When the reaction MoOCl4 → MoCl4* + O* on Ru(0001) surface covered by a quarter monolayer of oxygen on hcp sites in a (2×2) pattern (surface cell area 1.01 nm²) is calculated with RPBE//r2SCAN+rVV10 (remark: not checked against measurements), the reaction energy (from the separated reactants to the adsorbed products) is -0.55 eV.

We ran optB88-vdW//rev-vdW-DF2 on the reaction Si(CH3)2(N(CH3)2)* → N(CH3)2* + Si(CH3)2* on Mo(110) (remark: not checked against measurements) and found that its reaction energy (each species adsorbed separately) is 0.00 eV.